Simulation summary

Q: What does RPBE on rescaled rev-vdW-DF2 geometries give for P_Si in δ-Ni₂Si(100) (Ni termination, depth 3.1 Å) (b < a < c setting) (remark: the same calculation in rev-vdW-DF2 missed its lab check on pure metals; the clean slab may be magnetic)?
A: The substitution energy (P taken from gaseous PH3 minus 3/2 H2, Si returned to solid Si) is 0.40 eV.

Q: What does r2SCAN meta-GGA give for Sn substituting for Ta in amorphous Ru₅₀Ta₅₀ (unweighted average over sites) (remark: this method missed its lab check; a learned potential made the glass; only 2 sites gave a value; sites were chosen for an easy hop of the host's atom)?
A: The activation energy of the vacancy hop relative to Ta's own (barrier difference less binding) is -0.75 eV.

Task: estimate the HSE06 on r²SCAN+rVV10 geometries result for cubic rocksalt (B1) Ga₀.₇₅Sc₀.₂₅N with 8.33% yttrium substitution on the cation sublattice (zero stress, one Ga₃₂Sc₁₂Y₄N₄₈ special quasirandom structure (SQS)) (remark: not checked against measurements).
Answer: highest filled level relative to the wurtzite phase's (aligned at the anions) 0.55 eV and lowest empty level relative to the wurtzite phase's (aligned at the anions) -0.42 eV

Q: What does LAK + Boltzmann transport with a constant mean free path give for NaPt₃B (space group No. 191) (structure optimized with r2SCAN) (remark: the same calculation in r2SCAN missed its lab check; a component's sign depends on the scattering that is assumed)?
A: The ordinary weak-field Hall coefficient at 295 K (negative if electron-like) (field along a) is -1.54 ×10⁻¹⁰ m³/C, the ordinary weak-field Hall coefficient at 295 K (negative if electron-like) (field along c) is 1.98 ×10⁻¹⁰ m³/C and the ordinary weak-field Hall coefficient at 295 K (negative if electron-like) (averaged over directions) is -0.366 ×10⁻¹⁰ m³/C.

Q: What does scalar-relativistic r²SCAN give for an isolated system of one neutral magnesium atom and one neutral molybdenum atom (for the lowest-energy unrestricted determinant found)?
A: The net number of unpaired spins (0.9 Å apart) is 2, the net number of unpaired spins (1 Å apart) is 2, the net number of unpaired spins (1.1 Å apart) is 2, the net number of unpaired spins (1.2 Å apart) is 2, the net number of unpaired spins (1.3 Å apart) is 2 and the net number of unpaired spins (1.6 Å apart) is 4.

Q: What does r²SCAN+rVV10 give for wurtzite AlN alloyed with Sc at 27.1% of the cation sites ((0001) film, -1% epitaxial strain, one Al₃₅Sc₁₃N₄₈ SQS supercell, single-domain state) (remark: not checked against measurements)?
A: The piezoelectric constant d33,f of a clamped film (along its normal) is 7.18 pm/V.

Task: estimate the r²SCAN+rVV10 result for vanadium on Mo's site beside an adatom of H in free-standing monolayer 2H-MoS2.
Answer: most stable charge with Fermi level in mid gap 0.00 e

Task: estimate the RPBE//r²SCAN+rVV10 result for the reaction S(g) → S(surface) on Mo(100) + 10.1 S/nm² (adsorbed on the bare surface) (surface unit cell of 0.79 nm²) (remark: r2SCAN+rVV10 missed its lab check; r2SCAN+rVV10's magnetism here may be an artefact).
Answer: mean reaction energy (from zero up to this coverage) -5.31 eV

Task: estimate the scalar-relativistic r²SCAN result for an isolated system of one neutral krypton atom and one neutral rhodium atom (for the lowest-energy unrestricted determinant found).
Answer: expectation value of S² (0.7 Å apart) 0.75, expectation value of S² (0.8 Å apart) 0.75, expectation value of S² (0.9 Å apart) 0.75, expectation value of S² (1 Å apart) 0.75, expectation value of S² (1.1 Å apart) 0.76 and expectation value of S² (1.2 Å apart) 0.75

Q: What does r²SCAN ΔSCF on r²SCAN+rVV10 geometries give for a Hf atom (in C12H30HfN3; bonded to 3 N, and to 3 O of the surface) of the adsorbed product of the step O-H* + Hf(NEt2)4 → O-Hf(NEt2)3* + HNEt2 on hydroxylated alpha-phase Al₂O₃ (0001) with 15.3 × 10¹⁴ bridging OH groups per cm² (θ = 0.73 nm⁻²) (remark: its lab check passed, but had no case like this; its calibration, in a metal, may not carry over; the product may have lower forms; less sure for a transition metal in a compound)?
A: The core-level Hf 4f7/2 binding energy (from the vacuum level of the adsorbate-free surface, calibrated to one measured line) is 19.47 eV.

Task: estimate the r²SCAN+rVV10//rev-vdW-DF2 result for SiFI* dissociation to SiI* + F* over the Ru/Si-terminated CsCl-type RuSi(110) slab (remark: not checked against measurements).
Answer: reaction energy (each species adsorbed separately) 0.70 eV

Task: estimate the r²SCAN ΔSCF result for an In atom (neighbours O at 2.12, 2.14, 2.15, 2.18 and 2.18 Å; nearest metal In at 3.18 Å; 2.69 Å from the defect) at interstitial H (charge +1; as a hydroxyl; nearest metals In at 2.7 Å, In at 2.7 Å, In at 2.8 Å, In at 3.1 Å and In at 3.3 Å) in amorphous In₂O₃ (remark: not checked against measurements; a learned potential made the glass; includes a lasting rearrangement of the glass; without the cell's charged background, about 0.2 eV higher per unit of positive charge).
Answer: core-level In 3d binding-energy shift (relative to its element's mean in the defect-free film) 0.60 eV

Q: What does DD-PBE0 on HSE06 geometries give for a hafnium–oxygen divacancy (v_Hf–v_O) in monoclinic HfO₂ (charge -3, spin 1/2, on the O site with 3 Hf at a mean 2.08 Å, about C1 symmetry, nucleus: O with 4 Hf at 2.15 to 2.23 Å, 2.23 Å from the atom with the most spin) (remark: the sign means little, as η is near 1)?
A: The quadrupole coupling eQVzz/h of ¹⁷O is -0.63 MHz.

Q: What does scalar-relativistic r²SCAN give for an isolated system of one neutral neon atom and one neutral aluminum atom (lowest-lying electronic state obtained)?
A: The highest occupied orbital energy (0.9 Å apart) is -2.91 eV, the highest occupied orbital energy (1 Å apart) is -2.85 eV, the highest occupied orbital energy (1.1 Å apart) is -2.85 eV, the highest occupied orbital energy (1.2 Å apart) is -2.86 eV, the highest occupied orbital energy (1.3 Å apart) is -2.89 eV and the highest occupied orbital energy (1.4 Å apart) is -2.93 eV.

Q: What does detailed balance with unit sticking on r²SCAN+rVV10//rev-vdW-DF2 give for Rh(CH2CHCH2)3 adsorbed on Rh(111) (remark: the same calculation in rev-vdW-DF2 missed its lab check on binding energies; the slab's lower magnetic state isn't used)?
A: The log10 of the desorption rate constant in s⁻¹ (200 °C) is 0.4, the log10 of the desorption rate constant in s⁻¹ (300 °C) is 3.3 and the log10 of the desorption rate constant in s⁻¹ (400 °C) is 5.3.

Task: estimate the DLPNO-CCSD(T)/CBS//B3LYP-D4 plus ωB97M-V/SMD solvation result for the aqueous cleavage of the Si-N bond of SiH(NH2)2-NHSiH3 (a cluster model of hydrogen-rich nitride or polysilazane) by OH⁻ (3 further explicit waters, etchant at 1 mol/L, associative path) (remark: this method missed its lab check; the change with temperature is unreliable; ωB97M-V's Si-N barriers are far below those from measured etch rates).
Answer: log10 of the Eyring rate per bond in s⁻¹ (80 °C, 1 mol/L of etchant) 2.3

Q: What does r²SCAN+rVV10 give for wurtzite-structure GaN alloyed with Sc at 50% cation-site occupancy, Sc atoms filling entire columns along c (Ga₂₄Sc₂₄N₄₈ supercell, zero stress)?
A: The effective coordination number of Ga is 4.0, the mean bond length of Ga is 1.961 Å, the effective coordination number of Sc is 4.0, the mean bond length of Sc is 2.089 Å, the effective coordination number of N is 3.9 and the mean bond length of N is 2.016 Å.

Task: estimate the r²SCAN+rVV10 result for La-substituted GaN in the layered hexagonal phase, kept flat, with La at 16.7% cation-site occupancy (wz (0001) in-plane lattice, ε_∥ = -3%, 1 SQS, Ga₄₀La₈N₄₈) (remark: not checked against measurements).
Answer: lattice constant a 3.214 Å and lattice constant c 6.233 Å

Q: What does ωB97X-D3(BJ) give for the gas-phase silylation Pt(CH2CHCH2)2 + Si2H6 → Pt(CH2CHCH2)(SiH3) + SiH3CH2CHCH2?
A: The reaction entropy at 298 K and 1 bar is 64.4 J/(mol K) and the zero-point contribution to the reaction enthalpy is -2.1 kJ/mol.

Q: What does r²SCAN ΔSCF on r²SCAN+rVV10 geometries give for a Co atom (bonded to 7 C, and to 2 Ir of the surface) of intact adsorbed CoCp(CO)2 on bare Ir(111) surface (θ = 0.98 nm⁻²) (remark: not checked against measurements; partly dissociated, with a bond stretched by over 18%; at best metastable, as a reacted form is lower; less sure for a transition metal in a compound)?
A: The core-level Co 2p3/2 binding-energy shift (relative to Co bonded to 7 C in gaseous CoCp(CO)2, after adding the adsorbate-free surface's work function) is -2.06 eV, the initial-state part of the Co 2p3/2 shift (relative to Co bonded to 7 C in gaseous CoCp(CO)2, after adding the adsorbate-free surface's work function) is 1.18 eV and the final-state (screening) part of the Co 2p3/2 shift (relative to Co bonded to 7 C in gaseous CoCp(CO)2, after adding the adsorbate-free surface's work function) is -3.24 eV.

Q: What does rev-vdW-DF2//r²SCAN+rVV10 give for the etch step *NbOF + *F → NbOF2(g) (the Nb is an adatom, and takes F from the terrace) on Nb(110) with a terrace F coverage of 3.3 nm⁻² (surface unit cell of 1.23 nm²) (remark: not checked against measurements; a higher saddle may lie on the way; its electronic state is in doubt)?
A: The activation barrier is 0.55 eV.

Task: estimate the LAK result for Al on Hf's site in a stack of monoclinic HfO2(001) between TaC(001) electrodes (8.7 Å from the electrode's outer plane at interface 1, in the monoclinic HfO2, at a site bonded to 7 O, 7.5×10¹³ per cm²) (remark: one site in one model; not checked against measurements).
Answer: formation energy at the electrode's Fermi level (against fcc Al and hcp Hf) 1.44 eV

Task: estimate the scalar-relativistic Hartree-Fock result for an isolated system of one neutral lithium atom and one neutral sodium atom (pair energy minus the sum of the isolated-atom energies, lowest state found) (remark: not checked against measurements).
Answer: interaction energy (1.2 Å apart) 6.576 eV, interaction energy (1.3 Å apart) 5.020 eV, interaction energy (1.4 Å apart) 3.961 eV, interaction energy (1.5 Å apart) 3.191 eV, interaction energy (1.6 Å apart) 2.594 eV and interaction energy (1.8 Å apart) 1.697 eV

Q: What does r2SCAN meta-GGA give for Nb at the (10-11)[1-210] symmetric tilt grain boundary in hcp Ru (one solute atom per 0.66 nm²) (remark: this method missed its lab check)?
A: The segregation energy from a substitutional site in bulk Ru (negative if bound) (most stable site) is -0.41 eV.

Task: estimate the LAK on r²SCAN geometries result for a Ga atom (bonded to 4 O at 1.81 to 1.90 Å) in a-In–Ga–Zn–O with cation ratio In:Ga:Zn = 4:1:1 (non-defective cell, melt-quench realization 3) (remark: such values missed their lab check; a learned potential made the glass).
Answer: quadrupole coupling C_Q of ⁷¹Ga -16.0 MHz

Task: estimate the r²SCAN+rVV10 result for wurtzite ZnO with Be on 16.7% of the cation sites (stress-free, one quasi-random Zn40Be8O48 cell).
Answer: mean Bader charge of Zn 1.28 e, mean Bader charge of Be 1.76 e and mean Bader charge of O -1.36 e

Task: estimate the a collision-limit estimate on ωB97M-V//PBE0-D3(BJ) result for the gas-phase reaction ScCp2(NHMe) → ScCp2 + NHMe (remark: not checked against measurements).
Answer: log10 of an upper bound on the high-pressure rate constant in s⁻¹ (200 °C) -18.6, log10 of an upper bound on the high-pressure rate constant in s⁻¹ (300 °C) -11.9 and log10 of an upper bound on the high-pressure rate constant in s⁻¹ (400 °C) -7.2

Task: estimate the r2SCAN meta-GGA result for a missing Si atom in alpha-quartz SiO₂ (total spin moment of 1 μB in the -3 charge state and 0 μB in the -4 charge state, with a metastable structure in the -4 charge state) (remark: an unsure charge correction; one vibration describes it poorly; such barriers missed their lab check, and real ones can be far lower).
Answer: classical capture barrier from the configuration-coordinate curves (electron capture at charge -3) 0.01 eV and Marcus capture barrier (electron capture at charge -3) 0.08 eV

Task: estimate the r²SCAN+rVV10 on rescaled PBEsol geometries result for the loosely packed step along the [11-2] direction on the (111) facet of Al (space group No. 225) (vicinal model: unreconstructed (243), single-height steps, terrace width = 8.5 Å) (remark: this method missed its lab check).
Answer: step formation energy per period 517 meV and step formation energy per length 106.0 meV/Å

Q: What does r2SCAN meta-GGA give for Al incorporated on the Hf sublattice in ordered Hf₀.₅Zr₀.₅O₂ (space group No. 7) (defect with net charge -1 in the polar orthorhombic polymorph, (001) planes occupied alternately by hafnium and zirconium) (remark: such values missed their lab check, which had only other elements; the frozen core may make Hf's shifts 10 to 20% too large)?
A: The initial-state Hf 4f binding-energy shift from the perfect crystal (one atom 3.5 Å from the defect's centre) is -0.10 eV, the initial-state Hf 4f binding-energy shift from the perfect crystal (one atom 3.6 Å from the defect's centre) is -0.18 eV and the initial-state Hf 4f binding-energy shift from the perfect crystal (one atom 3.7 Å from the defect's centre) is -0.39 eV.

Task: estimate the ωB97M-V/SMD//B3LYP-D4 with 12 explicit outer waters plus a DLPNO-CCSD(T) correction found without them result for the formation of [WO₃(O₂)]²⁻ from [WO₄]²⁻ and H₂O₂ in aqueous solution with release of H₂O (ligand, in any protonation state: peroxide) (remark: not checked against measurements, and ωB97M-V/SMD's mean absolute error on binding constants is 1.8 log units).
Answer: log10 of the equilibrium constant at 25 °C 2.9

Task: estimate the r2SCAN meta-GGA result for a freestanding [2-1-10]-oriented nanowire, 1.58 nm in diameter, of MoP (space group No. 187) (44 atoms per unit cell, composition Mo₂₂P₂₂, T = 300 K, transport along the wire axis) (remark: not checked against measurements; magnetic here, unlike the bulk, perhaps spuriously; functionals differ widely on its moments; the k-mesh may miscount a channel).
Answer: ballistic conductance 10.9 G₀, ballistic conductance per cross-sectional area 0.432 ×10¹⁵ S/m², ratio to the bulk's ballistic conductance per area 0.720, ratio to the bulk's conductivity (at the same constant relaxation time) 0.356 and share of the ballistic conductance in the majority spin channel 52 %